* gaseous HfCl2(NH3)⁺, doublet, cation of: amminedichlorohafnium: ωB97X-D3(BJ) r(Hf-Cl) (center to ligand) 2.280 Å, internuclear separation R(Hf–N) 2.323 Å, bond angle ∠(Cl–Hf–Cl) 123 deg, smallest Cl–Hf–N bond angle 118 deg, ∠(Cl–Hf–N)_max 119 deg
* gas-phase reaction HfCp2Cl2 + cyclo[OSiH2OSiH2OSiH2] → Hf(OSiH2OSiH2OSiH2Cl)Cp2Cl, second reactant: a molecular model of a siloxane ring of three Si; surface modeled: silica: ωB97X-D3(BJ) interatomic distance of the former Hf–Cl bond in the product 4.34 Å, residual Hf···Cl Mayer bond order in the product after cleavage of that bond 0.00, r_Hf–O (new bond, product geometry) 1.97 Å, Mayer bond index for the Hf-O bond formed in the product 0.95, r_Si–Cl (new bond, product geometry) 2.06 Å, Mayer bond index for the Si-Cl bond formed in the product 1.09
* gas-phase reaction HfCl4 + cyclo[OSiH2OSiH2] → Hf(OSiH2OSiH2Cl)Cl3, second reactant: a molecular model of a siloxane ring of two Si; surface modeled: silica: ωB97X-D3(BJ) r(Hf–Cl) of the reacting bond in the first reactant 2.31 Å, Mayer bond order in reactant 1 of the Hf–Cl bond involved in the reaction 1.17, Hirshfeld charge q_Hf in reactant 1 0.66 e, length of the silicon–oxygen bond that reacts in the second reactant 1.68 Å, Mayer bond order (MBO) of the reactive Si–O bond in the second reactant 1.06, Si Hirshfeld charge (reaction site, second reactant) 0.5 e
* the gas-phase ligand exchange HfI4 + AlCl3 → HfClI3 + AlCl2I: ωB97X-D3(BJ) Hf-Cl bond length in the first product (bond formed by the reaction) 2.31 Å, Hf–Cl Mayer bond order in the first product (new bond) 1.20, charge on Hf in the first product from Hirshfeld population analysis 0.45 e
* gas-phase reaction HfCpCl3 + B(OH)(OSiH3)2 → Hf(OB(OSiH3)2)CpCl2 + HCl, second reactant: a molecular model of boron's hydroxyl; surface modeled: silica: ωB97X-D3(BJ) r(Hf–Cl) of the reacting bond in the first reactant 2.35 Å, Mayer bond order in reactant 1 of the Hf–Cl bond involved in the reaction 1.10, Hirshfeld charge q_Hf in reactant 1 0.56 e, length of the hydrogen–oxygen bond that reacts in the second reactant 0.96 Å, Mayer bond order (MBO) of the reactive H–O bond in the second reactant 0.91
* gas-phase reaction HfCpCl3 + cyclo[NHSiH2NHSiH2] → Hf(cyclo[NSiH2NHSiH2])CpCl2 + HCl, second reactant: a molecular model of a silazane ring of two Si; surface modeled: silicon nitride: ωB97X-D3(BJ) r(Hf–Cl) of the reacting bond in the first reactant 2.35 Å, Mayer bond order in reactant 1 of the Hf–Cl bond involved in the reaction 1.10, Hirshfeld charge q_Hf in reactant 1 0.56 e
* gaseous HfCl2(NMe2)2⁻, doublet, anion of: dichlorobis(dimethylamido)hafnium: ωB97X-D3(BJ) r(Hf-Cl) (center to ligand) 2.477 Å, r(Hf-N) (center to ligand) 2.060 Å, bond angle ∠(Cl–Hf–Cl) 138 deg, Cl–Hf–N interatomic angle 98 deg, bond angle ∠(N–Hf–N) 134 deg
* saddle point for the gas-phase HfCl4 + HCOOH → Hf(HCOO)Cl3 + HCl protonolysis reaction, singlet path: ωB97X-D3(BJ) bond-breaking Hf···Cl distance 2.81 Å, Mayer bond index of the breaking Hf···Cl bond 0.33, bond-breaking H···O distance 1.86 Å, Mayer bond index of the breaking H···O bond 0.05, bond-forming Hf···O distance 2.06 Å, MBO of the forming Hf–O bond 0.87
* gaseous HfCl3(OSiH3), name: trichloro(siloxo)hafnium: ωB97X-D3(BJ) r(Hf-Cl) (center to ligand) 2.332 Å, internuclear separation R(Hf–O) 1.898 Å, Cl-Hf-Cl bond angle (min.) 110 deg, maximum Cl-Hf-Cl angle 111 deg, smallest Cl–Hf–O bond angle 108 deg, ∠(Cl–Hf–O)_max 109 deg
* gas-phase reaction HfCl4 + cyclo[NHSiH2NHSiH2] → Hf(NHSiH2NHSiH2Cl)Cl3, second reactant: a molecular model of a silazane ring of two Si; surface modeled: silicon nitride: ωB97X-D3(BJ) r(Hf–Cl) of the reacting bond in the first reactant 2.31 Å, Mayer bond order in reactant 1 of the Hf–Cl bond involved in the reaction 1.17, Hirshfeld charge q_Hf in reactant 1 0.66 e
* the gas-phase reaction HfCl4 + Si(OH)(NH2)3 → Hf(OSi(NH2)3)Cl3 + HCl, second reactant: a molecular model of a silanol on nitride; surface modeled: silicon nitride: ωB97X-D3(BJ) r(Hf–Cl) of the reacting bond in the first reactant 2.31 Å, Mayer bond order in reactant 1 of the Hf–Cl bond involved in the reaction 1.17, Hirshfeld charge q_Hf in reactant 1 0.66 e, length of the hydrogen–oxygen bond that reacts in the second reactant 0.96 Å, Mayer bond order (MBO) of the reactive H–O bond in the second reactant 0.94
* an intermediate of the gas-phase ligand exchange HfCl4 + AlH(CH3)2 → HfHCl3 + Al(CH3)2Cl, singlet, with both the old and the new bonds: ωB97X-D3(BJ) d(Hf–Cl) for the bond broken by the reaction 2.63 Å, MBO(Hf–Cl) for the bond broken during the reaction 0.47, d(Al–H) for the bond broken by the reaction 1.67 Å, MBO(Al–H) for the bond broken during the reaction 0.50, d(Hf–H) for the bond formed by the reaction 2.06 Å, Mayer bond order of the new Hf–H bond made by the reaction 0.44
* gaseous HfCl4, name: hafnium tetrachloride: ωB97X-D3(BJ) r(Hf-Cl) (center to ligand) 2.315 Å, Cl-Hf-Cl bond angle (min.) 109 deg, maximum Cl-Hf-Cl angle 110 deg
* reactant complex of the gas-phase reaction HfCpCl3 + Si(OCH3)(OSiH3)3 → Hf(CH3O)CpCl2 + SiCl(OSiH3)3, singlet; second reactant: a molecular model of a methoxy group; surface modeled: silica: ωB97X-D3(BJ) d(Hf–Cl) for the bond broken by the reaction 2.47 Å, MBO(Hf–Cl) for the bond broken during the reaction 0.91, d(Si–O) for the bond broken by the reaction 1.67 Å, MBO(Si–O) for the bond broken during the reaction 1.00, d(Hf–O) for the bond formed by the reaction 2.34 Å, Mayer bond order of the new Hf–O bond made by the reaction 0.27
* gaseous HfCl2(OMe)⁻, singlet, anion of: dichloro(methoxo)hafnium: ωB97X-D3(BJ) r(Hf-Cl) (center to ligand) 2.407 Å, internuclear separation R(Hf–O) 1.918 Å, bond angle ∠(Cl–Hf–Cl) 128 deg, smallest Cl–Hf–O bond angle 116 deg, ∠(Cl–Hf–O)_max 117 deg
* gas-phase reaction HfCpCl3 + Si(OH)(OSiH3)3 → Hf(OSi(OSiH3)3)CpCl2 + HCl, second reactant: a molecular model of a lone silanol; surface modeled: silica: ωB97X-D3(BJ) r(Hf–Cl) of the reacting bond in the first reactant 2.35 Å, Mayer bond order in reactant 1 of the Hf–Cl bond involved in the reaction 1.10, Hirshfeld charge q_Hf in reactant 1 0.56 e, length of the hydrogen–oxygen bond that reacts in the second reactant 0.96 Å, Mayer bond order (MBO) of the reactive H–O bond in the second reactant 0.93
* transition state of the gas-phase reaction HfCp2Cl2 + SiH(OSiH3)3 → HfHCp2Cl + SiCl(OSiH3)3, singlet path; second reactant: a molecular model of a hydride; surface modeled: silica: ωB97X-D3(BJ) bond-breaking Hf···Cl distance 2.80 Å, Mayer bond index of the breaking Hf···Cl bond 0.31, bond-breaking Si···H distance 2.17 Å, Mayer bond index of the breaking Si···H bond 0.17, bond-forming Hf···H distance 1.86 Å, MBO of the forming Hf–H bond 0.72
* gaseous HfCl(NMe2)2, name: chlorobis(dimethylamido)hafnium: ωB97X-D3(BJ) internuclear separation R(Hf–Cl) 2.386 Å, r(Hf-N) (center to ligand) 2.017 Å, Cl–Hf–N interatomic angle 120 deg, bond angle ∠(N–Hf–N) 119 deg
* initial complex formed between HfCl4 and SiCl2 in the gas phase en route to the insertion product Hf(SiCl3)Cl3, singlet: ωB97X-D3(BJ) d(Hf–Cl) for the bond broken by the reaction 2.66 Å, MBO(Hf–Cl) for the bond broken during the reaction 0.41, d(Hf–Si) for the bond formed by the reaction 3.26 Å, Mayer bond order of the new Hf–Si bond made by the reaction 0.00, d(Si–Cl) for the bond formed by the reaction 2.24 Å, Mayer bond order of the new Si–Cl bond made by the reaction 0.85
* HfCl4···Si(O)(OSiH3)2 pre-reactive complex leading to Hf(OSiCl(OSiH3)2)Cl3 in the gas phase, singlet; second reactant: a molecular model of a silanone, which is an Si=O; surface modeled: silica: ωB97X-D3(BJ) d(Hf–Cl) for the bond broken by the reaction 2.63 Å, MBO(Hf–Cl) for the bond broken during the reaction 0.49, d(Hf–O) for the bond formed by the reaction 4.46 Å, Mayer bond order of the new Hf–O bond made by the reaction 0.00, d(Si–Cl) for the bond formed by the reaction 2.19 Å, Mayer bond order of the new Si–Cl bond made by the reaction 0.78
* product complex for HfCl4 + Si(OSiH3)3 → HfCl3 + SiCl(OSiH3)3 in the gas phase, doublet; second reactant: a molecular model of an E′ centre, which is a threefold Si with an unpaired electron; surface modeled: silica: ωB97X-D3(BJ) d(Hf–Cl) for the bond broken by the reaction 3.63 Å, MBO(Hf–Cl) for the bond broken during the reaction 0.05, d(Si–Cl) for the bond formed by the reaction 2.03 Å, Mayer bond order of the new Si–Cl bond made by the reaction 1.21
* gaseous HfCl2(OH)2⁺, doublet, cation of: dichlorodihydroxohafnium: ωB97X-D3(BJ) r(Hf-Cl) (center to ligand) 2.430 Å, r(Hf-O) (center to ligand) 1.871 Å, bond angle ∠(Cl–Hf–Cl) 67 deg, Cl–Hf–O interatomic angle 116 deg, bond angle ∠(O–Hf–O) 117 deg
* reactant complex of the gas-phase reaction HfCpCl3 + SiH3OH → Hf(OSiH3)CpCl2 + HCl, singlet; second reactant: a molecular model of a lone silanol, in its smallest model; surface modeled: silica: ωB97X-D3(BJ) d(Hf–Cl) for the bond broken by the reaction 2.44 Å, MBO(Hf–Cl) for the bond broken during the reaction 0.90, d(H–O) for the bond broken by the reaction 0.97 Å, MBO(H–O) for the bond broken during the reaction 0.89, d(Hf–O) for the bond formed by the reaction 2.30 Å, Mayer bond order of the new Hf–O bond made by the reaction 0.36
* gas-phase protolysis Hf(N(CH3)2)4 + HCl → Hf(N(CH3)2)3Cl + HN(CH3)2: ωB97X-D3(BJ) Hf-Cl bond length in the first product (bond formed by the reaction) 2.41 Å, Hf–Cl Mayer bond order in the first product (new bond) 1.01, charge on Hf in the first product from Hirshfeld population analysis 0.65 e, H-N distance (new bond, second product) 1.01 Å, H–N Mayer bond order in the second product (new bond) 0.98